DFT results

Formula, Space group, System, Method, Remark, Result
Ag, -, "Pt on a lattice site (Pt(Ag)), 1 in 27", PBEsol, -, unit cell dimension a 4.047 Å; average nearest-neighbor distance at the 12-coordinate dopant site 2.850 Å; lattice volume change on a per-atom basis -0.504 %
Na3TlI4, "Cmmm, #65", "Te at the I position (Te(I)) (next to 5 Na and 1 Tl), 6.25% Te", r2SCAN, -, unit cell dimension a 9.422 Å; lattice parameter b 13.21 Å; c lattice constant 4.647 Å; average nearest-neighbor distance at the 6-coordinate dopant site 3.244 Å; lattice volume change on a per-atom basis -0.867 %
ordered VW2.5Mo2.5, "C2/m, #12", -, r2SCAN, -, unit cell dimension a 13.28 Å; lattice parameter b 4.425 Å; c lattice constant 7.669 Å
PbCdSn2Se4, "P2/m, #10", "I at the Se position (I(Se)) (next to 1 Cd, 2 Pb and 3 Sn), 1 in 16", r2SCAN, "doubtful: the cells may differ in a second way, such as a distortion that only some of them made, so their differences needn't come from the stated change", unit cell dimension a 7.354 Å; lattice parameter b 4.338 Å; c lattice constant 7.466 Å; average nearest-neighbor distance at the 6-coordinate dopant site 3.260 Å; lattice volume change on a per-atom basis 4.534 %
Ti2WRh, "P4/mmm, #123", -, r2SCAN, -, unit cell dimension a 3.109 Å; c lattice constant 6.312 Å; volumetric mass density 10.41 g/cm³; average nearest-neighbour interatomic distance 2.706 Å; minimum distance between any two atoms 2.706 Å
Rh3S8, "R-3, #148", "P at the S position (P(S)) (4-fold site), 1 in 24", r2SCAN, -, unit cell dimension a 8.064 Å; c lattice constant 9.771 Å; average nearest-neighbor distance at the 4-coordinate dopant site 2.306 Å; lattice volume change on a per-atom basis -0.292 %
ordered Sn0.2Si0.8C, "P3m1, #156", "B at the Si position (B(Si)) (site 1 of 4), 1 in 16", r2SCAN, -, unit cell dimension a 3.152 Å; c lattice constant 13.05 Å; average nearest-neighbor distance at the 4-coordinate dopant site 1.813 Å; lattice volume change on a per-atom basis -1.675 %
In3Se4, "R-3m, #166", "P at the Se position (P(Se)) (3-fold site), 1 in 16", r²SCAN+D3(BJ), -, unit cell dimension a 4.001 Å; c lattice constant 38.07 Å; average nearest-neighbor distance at the 3-coordinate dopant site 2.499 Å; lattice volume change on a per-atom basis -0.267 %
Pb2SeTe, R3m, -, r2SCAN, -, unit cell dimension a 4.387 Å; c lattice constant 24.08 Å
In6AlSb7, "P1, #1", -, PBEsol, -, unit cell dimension a 6.475 Å; lattice parameter b 7.901 Å; c lattice constant 10.23 Å
RuIrCuAl, "P4mm, #99", "Pd at the Cu position (Pd(Cu)), 1 in 8", r2SCAN, -, unit cell dimension a 2.753 Å; c lattice constant 7.097 Å; average nearest-neighbor distance at the 13-coordinate dopant site 2.747 Å; lattice volume change on a per-atom basis 2.723 %
BaTiAs2O8, "P-3, #147", "Ge at the As position (Ge(As)), 1 in 6", r2SCAN, -, unit cell dimension a 5.146 Å; c lattice constant 7.506 Å; average nearest-neighbor distance at the 4-coordinate dopant site 1.747 Å; lattice volume change on a per-atom basis -0.288 %